Simulation summary

MgBi2O4 (#12) was studied in DFT-LDA, where its theoretical Eg^dir equals 2.068 eV. Within HSE06 hybrid DFT, La2RhAl4Ge2 (#139) is found to have a theoretical Eg of 0.0 eV. Within vdW-DF-cx, TiMo2 (#227) (keeping the ZrMo2 lattice) is found to have a DOS within ~0.2 eV of EF of 0.625 states/eV per atom. Within PBEsol+D3(BJ), Ba2AsBr (#166) is found to have a cell volume per atom of 35 Å^3/atom. Within HSE06 hybrid DFT, Ru2IrO6 (P-3m1) (+1.6% biaxial strain in the (0001) plane, other dimensions held) is found to have a theoretical Eg of 0.0 eV. Within MS-B86bl, MgSiBi2 (#123) is found to have a DOS within ~0.2 eV of EF of 0.527 states/eV per atom and a mean Fermi velocity ⟨vF⟩ of 9.001 10⁵ m/s. HfVSeTe3 (#6) was studied in rVV10, where its magnetization M equals 0.2 Bohr magnetons per atom. Within DFT (PBEsol), InAl2Sb3 (#44) is found to have a cell volume per atom of 31 Å^3/atom.